Relaxed structures from a DFT study of these cases:
- a Si dangling bond (backed by three C) with added SH near the interface of SiO2 on the polar faces of 4H-SiC (model 3)
- a Si dangling bond (backed by three C) near the interface of SiO2 on the polar faces of 4H-SiC (model 3)

They can include metastable forms and reference structures, such as a clean host or a free molecule. Learned potentials proposed many of the starting structures, and made any amorphous part.

A periodic cell (C91H8O62SSi119), relaxed in HSE06:
281
Lattice="11.0972 0 0 -0.4268 11.089 0 -0.2774 0.1456 26.3739" pbc="T T T"
C 4.116 4.496 0.612
C 3.271 7.485 0.589
C 8.03 0.79 0.678
C 5.025 1.527 0.707
C 10.125 3.016 0.736
C 7.129 3.765 0.688
C 5.505 9.647 0.683
C 0.035 0.057 0.754
C 1.953 2.184 0.752
C 1.149 5.223 0.75
C 9.292 5.97 0.798
C 6.308 6.711 0.767
C 0.33 8.175 0.796
C 8.509 8.982 0.819
C 2.408 10.414 0.836
Si 3.709 2.752 1.243
Si 9.769 1.267 1.281
Si 6.733 2.028 1.316
Si 0.723 3.5 1.343
Si 8.844 4.245 1.327
Si 5.843 4.983 1.309
Si 2.861 5.742 1.269
Si 5.007 7.943 1.304
Si 4.183 10.886 1.286
Si -0.109 6.458 1.373
Si 8.025 7.207 1.352
Si 2.026 8.66 1.375
Si 10.226 9.448 1.412
Si 7.172 10.184 1.371
Si 1.622 0.546 1.626
C 9.726 1.278 3.202
C 6.724 2.023 3.202
C 3.718 2.763 3.167
C 0.743 3.501 3.233
C 8.851 4.239 3.219
C 5.854 4.983 3.197
C 2.881 5.733 3.179
C 8.012 7.219 3.234
C 5.005 7.944 3.199
C 7.163 10.165 3.241
C 4.165 10.89 3.199
C -0.101 6.462 3.254
C 2.037 8.668 3.261
C 10.174 9.429 3.286
C 1.611 0.546 3.415
Si 6.297 0.3 3.847
Si 8.436 2.512 3.836
Si 5.433 3.258 3.819
Si 2.455 4.004 3.828
Si 7.572 5.478 3.837
Si 4.579 6.218 3.831
Si 6.719 8.434 3.848
Si 3.342 1.05 3.885
Si 0.308 1.796 3.907
Si 10.561 4.739 3.861
Si 1.607 6.947 3.87
Si 9.722 7.699 3.879
Si 3.739 9.171 3.86
Si 0.765 9.888 3.945
Si 8.876 10.655 3.872
C 6.298 0.297 5.737
C 8.434 2.515 5.732
C 5.439 3.259 5.716
C 2.459 4.004 5.729
C 7.574 5.478 5.731
C 4.583 6.22 5.726
C 6.718 8.431 5.739
C 3.327 1.048 5.769
C 0.318 1.791 5.784
C 10.57 4.743 5.752
C 1.609 6.954 5.761
C 9.717 7.698 5.768
C 3.736 9.176 5.753
C 0.759 9.904 5.816
C 8.866 10.65 5.762
Si 6.721 2.026 6.344
Si 5.863 4.987 6.344
Si 1.609 0.557 6.4
Si 9.71 1.288 6.378
Si 3.739 2.777 6.364
Si 0.756 3.518 6.381
Si 8.861 4.247 6.352
Si 2.884 5.724 6.372
Si -0.098 6.468 6.385
Si 8.005 7.203 6.363
Si 5.01 7.939 6.366
Si 2.038 8.672 6.406
Si 10.141 9.418 6.408
Si 7.153 10.151 6.365
Si 4.169 10.897 6.378
C 6.718 2.023 8.225
C 3.731 2.777 8.243
C 8.87 4.253 8.232
C 5.86 4.989 8.229
C 8.011 7.207 8.245
C 7.154 10.144 8.25
C 1.604 0.558 8.291
C 9.714 1.285 8.251
C 0.76 3.518 8.269
C 2.88 5.727 8.261
C -0.092 6.479 8.274
C 5.006 7.936 8.253
C 2.032 8.677 8.293
C 10.143 9.424 8.297
C 4.16 10.895 8.258
Si 7.154 3.758 8.826
Si 10.987 0.064 8.921
Si 8.006 0.787 8.851
Si 5.001 1.54 8.862
Si 2.039 2.287 8.912
Si 10.145 3.009 8.867
Si 4.15 4.493 8.881
Si 1.178 5.244 8.909
Si 9.297 5.984 8.874
Si 6.305 6.717 8.859
Si 3.303 7.441 8.916
Si 0.327 8.199 8.941
Si 8.44 8.92 8.911
Si 5.442 9.66 8.874
Si 2.455 10.404 8.909
C 8 0.777 10.719
C 4.99 1.539 10.742
C 10.146 3.002 10.743
C 7.16 3.763 10.688
C 6.313 6.722 10.734
C 10.98 0.076 10.826
C 2.043 2.295 10.818
C 4.142 4.494 10.771
C 1.171 5.249 10.809
C 9.315 5.992 10.758
C 3.293 7.436 10.823
C 8.45 8.913 10.82
C 5.437 9.654 10.756
C 2.45 10.408 10.801
C 0.33 8.215 10.861
Si 6.718 2.029 11.264
Si 8.879 4.256 11.301
Si 5.871 4.993 11.293
Si 1.605 0.565 11.425
Si 9.663 1.304 11.41
Si 0.736 3.522 11.404
Si 8.019 7.168 11.422
Si 5.017 7.923 11.377
Si 7.148 10.147 11.367
Si 4.167 10.896 11.375
Si 3.759 2.785 11.458
Si 2.87 5.706 11.469
Si -0.093 6.485 11.463
Si 2.044 8.699 11.487
Si 10.143 9.451 11.496
C 6.713 2.011 13.071
C 8.909 4.271 13.124
C 5.856 5.001 13.106
C 5.02 7.89 13.248
C 7.131 10.127 13.239
C 1.607 0.596 13.304
C 9.607 1.323 13.332
C 0.707 3.527 13.283
C 8.027 7.126 13.348
C 4.186 10.89 13.254
C 3.797 2.79 13.433
C 2.864 5.679 13.422
C -0.07 6.5 13.394
C 2.075 8.725 13.424
C 10.145 9.487 13.45
Si 6.315 0.349 13.747
Si 0.242 1.801 13.822
Si 8.277 2.672 13.838
Si 6.731 8.368 13.817
Si 3.361 1.032 13.9
Si 5.648 3.314 13.868
Si 10.514 4.765 13.894
Si 7.535 5.28 13.866
Si 4.631 6.147 13.854
Si 3.849 9.17 13.948
Si 2.389 3.916 14.029
Si 1.655 6.996 14.042
Si 9.713 7.717 13.991
Si 8.764 10.691 13.961
Si 0.806 10.002 14.055
C 7.159 3.741 15.082
O 6.428 0.583 15.362
O 0.108 1.841 15.433
O 6.683 8.285 15.436
O 3.437 0.847 15.521
O 10.239 4.806 15.531
O 4.862 5.94 15.463
O 4.215 9.157 15.579
O 8.435 10.728 15.603
O 2.054 3.618 15.657
O 1.838 7.138 15.674
O 1.033 10.255 15.693
S 9.776 7.777 16.119
H 7.163 3.734 16.166
H 9.313 9.033 16.208
Si 7.08 11.135 16.429
Si 1.028 2.619 16.5
Si 5.538 8.76 16.468
Si 2.425 0.16 16.576
Si 10.547 4.832 17.124
Si 4.74 6.048 17.062
Si 1.889 6.714 17.233
O 6.29 9.97 17.247
O 1.728 1.431 17.32
O 7.893 1.215 17.451
O 0.007 3.363 17.503
O 0.662 5.771 17.527
O 3.221 5.864 17.513
O 5.228 7.543 17.481
O 5.552 4.868 17.789
O 2.747 10.524 17.797
O 9.376 5.394 18.088
O 1.832 7.824 18.407
Si 7.606 1.659 18.957
O 7.045 3.168 19.021
Si 5.739 4.102 19.198
O 10.531 7.616 19.432
Si 2.598 10.52 19.41
Si 9.655 6.236 19.469
O 4.477 3.175 19.614
O 6.538 0.666 19.675
Si 0.93 8.201 19.708
O 9.002 1.579 19.771
O 1.173 9.815 19.808
O 3.841 9.599 19.914
O 3.084 0.928 20.046
O 8.196 6.662 19.997
O 5.994 5.215 20.336
O 10.444 5.181 20.423
O 5.905 7.864 20.51
Si 3.858 2.176 20.743
Si 6.796 6.544 20.779
Si 4.791 8.919 21.031
O 1.385 7.63 21.164
Si 6.285 0.59 21.285
Si 9.061 1.663 21.378
O 5.038 1.54 21.652
O 2.938 3.043 21.742
O 5.585 10.152 21.739
O 9.431 3.155 21.817
Si 10.37 4.459 21.858
O 10.126 0.632 22.004
O 7.61 1.22 21.968
O 3.838 8.104 22.039
O 2.781 5.686 22.097
Si 2.483 7.268 22.295
O 7.143 6.37 22.354
O 0.707 4.094 22.469
Si 2.306 4.234 22.627
O 9.653 5.494 22.848
O 8.764 9.625 23.276
Si 8.26 5.983 23.443
Si 9.506 11.053 23.454
O 2.037 7.596 23.855
O -0.123 11.043 24.125
O 2.718 4.174 24.207
O 8.673 7.272 24.302
Si 8.073 8.735 24.434
O 9.023 0.817 24.469
O 7.73 4.934 24.52
O 6.467 8.63 24.536
O 5.269 4.103 24.629
O 7.161 2.436 24.675
O 3.976 9.101 24.693
O 5.955 11.11 24.683
O 4.08 6.392 24.768
Si 3.914 4.811 25.117
Si 3.179 7.724 25.052
Si 7.593 0.993 25.199
Si 6.75 3.873 25.212
Si 5.393 9.676 25.203
Si 0.822 0.402 25.575
O 1.363 1.971 25.727
O 8.553 9.414 25.81
O 1.744 10.56 25.803
H 4.755 1.656 25.983
H 9.882 3.184 26.013
H 0.817 5.361 26.027
H 6.05 6.857 26.046
H 9.046 6.135 26.084
H 0.05 8.332 26.074

A periodic cell (C91H8O62SSi119, charge -1, net moment 1 μB), relaxed in HSE06:
281
Lattice="11.0972 0 0 -0.4268 11.089 0 -0.2774 0.1456 26.3739" pbc="T T T"
C 4.118 4.501 0.611
C 3.277 7.49 0.583
C 0.039 0.063 0.749
C 8.034 0.798 0.673
C 5.029 1.533 0.704
C 1.957 2.191 0.749
C 10.13 3.022 0.731
C 7.131 3.77 0.685
C 1.154 5.229 0.747
C 5.51 9.653 0.678
C 9.297 5.976 0.792
C 6.313 6.717 0.762
C 0.335 8.18 0.791
C 8.515 8.988 0.814
C 2.413 10.419 0.83
Si 3.713 2.758 1.244
Si 9.773 1.274 1.28
Si 6.737 2.034 1.316
Si 0.727 3.506 1.342
Si 8.848 4.251 1.325
Si 5.846 4.99 1.309
Si 2.865 5.748 1.27
Si 8.03 7.213 1.35
Si 5.012 7.948 1.302
Si 4.188 10.892 1.285
Si -0.104 6.464 1.372
Si 2.032 8.665 1.372
Si 10.231 9.454 1.41
Si 7.178 10.191 1.368
Si 1.627 0.552 1.623
C 9.732 1.285 3.197
C 6.729 2.03 3.198
C 3.723 2.769 3.164
C 0.749 3.507 3.229
C 8.855 4.245 3.213
C 5.859 4.989 3.193
C 2.886 5.739 3.176
C -0.096 6.467 3.25
C 8.018 7.224 3.228
C 5.01 7.949 3.194
C 7.168 10.171 3.236
C 4.17 10.895 3.194
C 2.043 8.673 3.255
C 10.18 9.434 3.281
C 1.617 0.552 3.409
Si 6.303 0.306 3.845
Si 8.441 2.518 3.836
Si 5.438 3.264 3.82
Si 2.46 4.01 3.83
Si 7.577 5.483 3.838
Si 4.585 6.224 3.832
Si 6.725 8.439 3.847
Si 3.347 1.057 3.885
Si 0.314 1.802 3.906
Si 10.566 4.744 3.862
Si 1.613 6.952 3.871
Si 9.728 7.704 3.879
Si 3.745 9.176 3.859
Si 0.772 9.893 3.942
Si 8.883 10.661 3.871
C 6.304 0.304 5.73
C 8.44 2.521 5.727
C 5.445 3.266 5.712
C 2.465 4.01 5.727
C 10.575 4.748 5.749
C 7.58 5.484 5.727
C 4.59 6.224 5.723
C 6.725 8.435 5.733
C 3.744 9.181 5.748
C 3.334 1.055 5.764
C 0.325 1.797 5.778
C 1.615 6.958 5.758
C 9.723 7.703 5.762
C 0.768 9.909 5.808
C 8.874 10.657 5.755
Si 6.727 2.033 6.347
Si 5.869 4.992 6.349
Si 1.617 0.562 6.4
Si 9.718 1.295 6.38
Si 3.745 2.785 6.368
Si 0.76 3.523 6.386
Si 8.866 4.252 6.357
Si 2.892 5.728 6.377
Si -0.092 6.473 6.389
Si 8.011 7.208 6.367
Si 5.018 7.943 6.369
Si 2.046 8.677 6.407
Si 10.15 9.424 6.405
Si 7.159 10.158 6.361
Si 4.176 10.902 6.378
C 9.723 1.294 8.246
C 6.725 2.032 8.221
C 3.739 2.785 8.242
C 8.875 4.258 8.229
C 5.868 4.994 8.227
C 8.019 7.212 8.242
C 5.015 7.939 8.249
C 7.159 10.152 8.234
C 4.167 10.899 8.25
C 1.613 0.564 8.284
C 0.765 3.524 8.268
C 2.889 5.73 8.261
C -0.086 6.483 8.271
C 2.04 8.681 8.287
C 10.155 9.43 8.282
Si 8.014 0.792 8.847
Si 7.162 3.768 8.839
Si 10.995 0.069 8.918
Si 5.006 1.545 8.862
Si 2.046 2.293 8.915
Si 10.147 3.018 8.879
Si 4.164 4.5 8.896
Si 1.185 5.249 8.915
Si 9.303 5.986 8.886
Si 6.314 6.718 8.871
Si 3.311 7.445 8.919
Si 0.333 8.203 8.941
Si 8.45 8.932 8.901
Si 5.45 9.664 8.873
Si 2.462 10.408 8.908
C 8.009 0.782 10.704
C 4.994 1.54 10.732
C 7.168 3.77 10.695
C 6.323 6.721 10.739
C 5.447 9.656 10.747
C -0.107 0.081 10.815
C 2.051 2.3 10.811
C 10.146 3.013 10.752
C 4.161 4.501 10.785
C 1.18 5.253 10.806
C 9.32 5.991 10.761
C 3.3 7.439 10.819
C 8.464 8.931 10.784
C 2.456 10.409 10.794
C 0.337 8.217 10.853
Si 6.726 2.031 11.257
Si 5.896 4.995 11.349
Si 1.611 0.57 11.419
Si 9.67 1.307 11.411
Si 0.741 3.526 11.406
Si 8.872 4.264 11.354
Si 8.034 7.191 11.423
Si 5.028 7.923 11.379
Si 7.163 10.152 11.357
Si 4.175 10.896 11.37
Si 3.768 2.788 11.465
Si 2.879 5.708 11.476
Si -0.091 6.486 11.466
Si 2.051 8.699 11.484
Si 10.149 9.455 11.489
C 6.716 1.998 13.046
C 8.899 4.266 13.175
C 5.878 4.99 13.164
C 5.027 7.89 13.242
C 7.142 10.134 13.222
C 4.188 10.884 13.243
C 1.615 0.599 13.296
C 9.618 1.313 13.316
C 0.718 3.529 13.278
C 8.048 7.183 13.279
C 3.8 2.782 13.424
C 2.866 5.683 13.423
C -0.071 6.502 13.388
C 2.082 8.722 13.42
C 10.166 9.49 13.444
Si 6.322 0.344 13.731
Si 0.24 1.805 13.812
Si 6.754 8.37 13.786
Si 3.368 1.031 13.886
Si 8.264 2.647 13.865
Si 5.67 3.283 13.898
Si 10.512 4.762 13.893
Si 4.644 6.142 13.856
Si 3.86 9.165 13.943
Si 2.4 3.913 14.021
Si 1.648 6.991 14.036
Si 9.693 7.723 13.966
Si 0.815 10.007 14.028
Si 8.775 10.689 13.957
Si 7.55 5.285 14.056
C 7.125 3.544 15.126
O 6.397 0.516 15.352
O 0.116 1.846 15.427
O 6.669 8.292 15.406
O 3.431 0.835 15.509
O 10.311 4.768 15.536
O 4.8 5.953 15.476
O 4.202 9.147 15.581
O 8.445 10.761 15.587
O 2.071 3.619 15.656
O 1.791 7.142 15.68
O 1.023 10.243 15.686
S 9.588 7.81 16.112
H 7.153 3.613 16.204
H 10.498 8.792 16.215
Si 7.086 11.119 16.406
Si 1.032 2.63 16.492
Si 5.546 8.762 16.451
Si 2.417 0.161 16.563
Si 10.566 4.846 17.121
Si 4.733 6.064 17.067
Si 1.881 6.727 17.238
O 6.302 9.958 17.247
O 1.725 1.431 17.312
O 7.869 1.205 17.442
O 0.035 3.377 17.519
O 3.218 5.902 17.55
O 5.245 7.55 17.481
O 0.664 5.787 17.584
O 5.537 4.876 17.796
O 2.73 10.527 17.796
O 9.379 5.391 18.085
O 1.811 7.865 18.393
Si 7.589 1.651 18.938
O 7.035 3.164 19.027
Si 5.735 4.106 19.194
O 10.522 7.634 19.438
Si 2.588 10.529 19.404
Si 9.655 6.245 19.452
O 4.472 3.185 19.626
O 6.521 0.668 19.675
Si 0.921 8.218 19.704
O 8.986 1.565 19.758
O 1.164 9.831 19.823
O 3.83 9.607 19.916
O 3.081 0.935 20.049
O 8.195 6.67 19.986
O 5.997 5.216 20.339
O 10.439 5.205 20.431
O 5.901 7.871 20.502
Si 3.855 2.181 20.746
Si 6.796 6.552 20.764
Si 4.787 8.924 21.022
O 1.385 7.639 21.159
Si 6.278 0.593 21.282
Si 9.053 1.661 21.36
O 5.033 1.542 21.661
O 5.578 10.154 21.739
O 2.933 3.043 21.752
O 9.428 3.154 21.793
Si 10.361 4.461 21.851
O 10.125 0.64 21.996
O 7.607 1.217 21.965
O 3.84 8.103 22.033
O 2.773 5.688 22.094
O 7.145 6.387 22.343
Si 2.483 7.272 22.287
O 0.699 4.095 22.466
Si 2.298 4.237 22.626
O 9.641 5.472 22.863
O 8.773 9.633 23.27
Si 8.25 5.991 23.437
Si 9.51 11.064 23.446
O 2.043 7.6 23.851
O -0.119 11.056 24.118
O 2.707 4.185 24.208
O 8.682 7.281 24.289
Si 8.081 8.742 24.428
O 9.026 0.821 24.465
O 7.694 4.964 24.521
O 6.475 8.641 24.531
O 5.255 4.083 24.631
O 7.178 2.45 24.67
O 3.984 9.102 24.688
O 5.957 11.121 24.68
O 4.086 6.391 24.763
Si 3.187 7.726 25.048
Si 3.91 4.811 25.117
Si 7.597 1.003 25.197
Si 6.743 3.879 25.212
Si 5.398 9.684 25.2
Si 0.825 0.409 25.572
O 1.367 1.978 25.722
O 8.562 9.418 25.804
O 1.747 10.567 25.796
H 4.758 1.663 25.98
H 9.888 3.191 26.008
H 0.823 5.367 26.023
H 6.055 6.861 26.042
H 9.052 6.141 26.078
H 0.055 8.337 26.069

A periodic cell (C91H8O62SSi119, charge +1, net moment 1 μB), relaxed in HSE06:
281
Lattice="11.0972 0 0 -0.4268 11.089 0 -0.2774 0.1456 26.3739" pbc="T T T"
C 4.123 4.514 0.611
C 3.275 7.512 0.585
C 8.032 0.799 0.677
C 5.038 1.545 0.7
C 1.984 2.156 0.719
C 10.134 3.016 0.735
C 7.137 3.776 0.686
C 1.164 5.217 0.746
C 5.511 9.66 0.682
C 0.026 0.058 0.753
C 9.299 5.977 0.793
C 6.311 6.723 0.763
C 0.332 8.183 0.786
C 8.507 8.988 0.811
C 2.423 10.465 0.8
Si 3.737 2.777 1.249
Si 9.751 1.277 1.294
Si 6.745 2.044 1.32
Si 8.845 4.257 1.332
Si 5.852 4.997 1.313
Si 2.87 5.755 1.278
Si 5.016 7.956 1.309
Si 4.215 10.906 1.294
Si 0.706 3.513 1.367
Si -0.109 6.459 1.377
Si 8.026 7.214 1.353
Si 2.015 8.655 1.384
Si 10.211 9.442 1.42
Si 7.177 10.194 1.374
Si 1.574 0.542 1.654
C 9.729 1.286 3.204
C 6.729 2.034 3.202
C 3.721 2.774 3.162
C 0.752 3.503 3.233
C 8.857 4.248 3.218
C 5.859 4.993 3.196
C 2.886 5.747 3.179
C 8.017 7.228 3.232
C 5.009 7.955 3.198
C 7.166 10.174 3.241
C 4.168 10.903 3.196
C -0.094 6.471 3.251
C 2.04 8.69 3.252
C 10.176 9.437 3.285
C 1.611 0.554 3.422
Si 8.437 2.523 3.846
Si 5.44 3.27 3.825
Si 2.464 4.017 3.837
Si 7.576 5.488 3.844
Si 4.587 6.23 3.838
Si 6.304 0.311 3.854
Si 3.349 1.063 3.891
Si 0.302 1.806 3.925
Si 10.562 4.75 3.87
Si 1.612 6.956 3.876
Si 9.722 7.705 3.887
Si 6.724 8.444 3.854
Si 3.749 9.183 3.866
Si 8.875 10.662 3.882
Si 0.761 9.893 3.96
C 6.302 0.307 5.738
C 8.439 2.525 5.734
C 5.443 3.269 5.716
C 2.464 4.015 5.729
C 7.58 5.488 5.732
C 4.588 6.23 5.726
C 6.723 8.44 5.74
C 3.331 1.059 5.767
C 0.322 1.802 5.789
C 10.576 4.753 5.752
C 1.614 6.967 5.758
C 9.722 7.708 5.768
C 3.74 9.187 5.752
C 0.762 9.913 5.82
C 8.871 10.66 5.764
Si 1.614 0.567 6.41
Si 9.713 1.298 6.389
Si 6.725 2.035 6.352
Si 3.744 2.788 6.372
Si 0.761 3.529 6.392
Si 8.865 4.257 6.361
Si 5.867 4.998 6.352
Si 2.891 5.736 6.379
Si -0.093 6.479 6.393
Si 8.009 7.213 6.372
Si 5.016 7.949 6.374
Si 2.045 8.683 6.416
Si 10.144 9.427 6.42
Si 7.157 10.161 6.374
Si 4.174 10.908 6.386
C 6.723 2.034 8.226
C 3.736 2.787 8.245
C 8.875 4.264 8.235
C 5.865 5 8.231
C 8.017 7.217 8.247
C 1.609 0.569 8.293
C 9.719 1.295 8.254
C 0.765 3.529 8.272
C 2.885 5.738 8.262
C -0.087 6.489 8.276
C 5.011 7.947 8.255
C 2.038 8.688 8.295
C 10.148 9.434 8.3
C 7.159 10.155 8.252
C 4.165 10.906 8.258
Si 7.159 3.769 8.833
Si 10.992 0.074 8.929
Si 8.011 0.797 8.859
Si 5.006 1.551 8.87
Si 2.045 2.298 8.92
Si 10.149 3.019 8.875
Si 4.155 4.504 8.888
Si 1.183 5.255 8.918
Si 9.302 5.995 8.883
Si 6.311 6.727 8.868
Si 3.309 7.452 8.924
Si 0.332 8.21 8.949
Si 8.445 8.93 8.92
Si 5.447 9.671 8.882
Si 2.46 10.415 8.917
C 8.005 0.787 10.724
C 4.995 1.55 10.746
C 10.151 3.012 10.747
C 7.165 3.773 10.691
C 6.32 6.733 10.74
C -0.111 0.087 10.827
C 2.049 2.305 10.819
C 4.147 4.505 10.775
C 1.177 5.26 10.812
C 9.32 6.003 10.763
C 3.298 7.447 10.826
C 8.456 8.923 10.825
C 5.443 9.665 10.759
C 2.456 10.419 10.803
C 0.336 8.225 10.862
Si 6.724 2.039 11.272
Si 8.883 4.266 11.307
Si 5.877 5.003 11.3
Si 1.61 0.576 11.431
Si 9.669 1.313 11.42
Si 0.742 3.531 11.409
Si 8.025 7.18 11.434
Si 5.022 7.935 11.383
Si 7.154 10.157 11.376
Si 4.172 10.907 11.382
Si 3.764 2.795 11.466
Si 2.875 5.717 11.478
Si -0.087 6.495 11.47
Si 2.049 8.71 11.491
Si 10.15 9.463 11.502
C 6.719 2.019 13.076
C 8.913 4.28 13.126
C 5.862 5.011 13.111
C 7.138 10.136 13.246
C 1.613 0.608 13.306
C 9.614 1.329 13.337
C 0.715 3.536 13.282
C 5.024 7.901 13.253
C 4.19 10.901 13.258
C 3.802 2.801 13.437
C 2.869 5.691 13.432
C -0.065 6.509 13.397
C 8.029 7.137 13.365
C 2.079 8.735 13.423
C 10.154 9.494 13.445
Si 6.32 0.358 13.756
Si 0.247 1.812 13.83
Si 8.285 2.679 13.844
Si 6.731 8.382 13.82
Si 3.365 1.043 13.907
Si 5.654 3.323 13.874
Si 10.52 4.768 13.898
Si 7.541 5.285 13.874
Si 4.638 6.157 13.859
Si 3.85 9.183 13.949
Si 2.393 3.925 14.037
Si 1.656 7.008 14.04
Si 9.719 7.725 13.999
Si 8.775 10.695 13.979
Si 0.811 10.015 14.058
C 7.165 3.748 15.088
O 6.425 0.588 15.37
O 0.115 1.851 15.439
O 6.674 8.293 15.447
O 3.442 0.86 15.526
O 10.252 4.752 15.527
O 4.877 5.957 15.467
O 4.207 9.166 15.581
O 8.434 10.738 15.605
O 2.058 3.63 15.662
O 1.775 7.173 15.678
O 1.046 10.262 15.692
S 9.792 7.805 16.13
H 7.17 3.739 16.172
H 8.498 8.137 16.239
Si 7.09 11.144 16.431
Si 1.028 2.635 16.511
Si 5.523 8.78 16.48
Si 2.426 0.174 16.581
Si 10.539 4.846 17.118
Si 4.735 6.064 17.065
Si 1.874 6.73 17.234
O 1.732 1.444 17.326
O 6.292 9.98 17.253
O 7.891 1.23 17.452
O 0.015 3.383 17.518
O 0.648 5.79 17.536
O 3.209 5.881 17.487
O 5.222 7.558 17.489
O 5.54 4.887 17.803
O 2.746 10.536 17.803
O 9.366 5.399 18.091
O 1.83 7.837 18.411
Si 7.604 1.673 18.954
O 7.037 3.179 19.026
Si 5.733 4.114 19.206
O 10.528 7.622 19.441
Si 2.594 10.531 19.414
Si 9.653 6.241 19.467
O 4.471 3.189 19.626
O 6.545 0.675 19.682
Si 0.924 8.214 19.708
O 9.001 1.599 19.772
O 1.171 9.826 19.819
O 3.838 9.608 19.921
O 8.194 6.672 19.997
O 3.086 0.935 20.062
O 5.993 5.222 20.351
O 10.438 5.189 20.431
O 5.902 7.873 20.514
Si 3.862 2.183 20.751
Si 6.795 6.555 20.777
Si 4.79 8.931 21.033
O 1.382 7.64 21.168
Si 6.29 0.597 21.288
Si 9.061 1.677 21.374
O 5.048 1.552 21.661
O 5.584 10.16 21.749
O 2.946 3.046 21.763
O 9.429 3.163 21.835
Si 10.369 4.466 21.862
O 10.138 0.651 22.004
O 7.621 1.212 21.979
O 2.784 5.696 22.109
O 3.84 8.117 22.051
Si 2.484 7.279 22.287
O 7.149 6.39 22.356
O 0.707 4.099 22.478
Si 2.306 4.242 22.626
O 9.661 5.496 22.867
O 8.755 9.636 23.27
Si 8.264 5.997 23.439
Si 9.499 11.06 23.436
O 2.041 7.606 23.859
O -0.125 11.031 24.126
O 2.711 4.189 24.218
O 8.681 7.285 24.306
Si 8.072 8.742 24.429
O 9.046 0.822 24.485
O 7.721 4.965 24.529
O 6.467 8.639 24.544
O 5.267 4.095 24.635
O 7.188 2.454 24.676
O 3.97 9.126 24.703
O 5.963 11.126 24.685
O 4.096 6.404 24.776
Si 3.191 7.733 25.037
Si 3.919 4.821 25.109
Si 7.604 1.006 25.193
Si 6.756 3.887 25.206
Si 5.397 9.692 25.197
Si 0.772 0.402 25.575
O 1.408 1.961 25.747
O 8.558 9.424 25.807
O 1.777 10.655 25.821
H 4.771 1.673 25.977
H 9.885 3.192 26.012
H 0.829 5.351 26.023
H 6.055 6.868 26.043
H 9.048 6.142 26.078
H 0.044 8.331 26.063
